Within r²SCAN+rVV10 with HSE06 band edges, the CdZnTe2(001) [zincblende (100)]/tetragonal BaTiO3(100) interface is found to have a valence-band edge of CdZnTe2 above that of BaTiO3 of 3.04 eV and a conduction-band edge of CdZnTe2 above that of BaTiO3 of 1.28 eV. Within r²SCAN+rVV10, a Sn(100)/NiAl(110) junction, coincidence cell 2 is found to have a work of separation per unit area of 1.70 J/m^2, a shortest distance across the interface of 2.56 Å and a contact potential difference of -0.859 eV.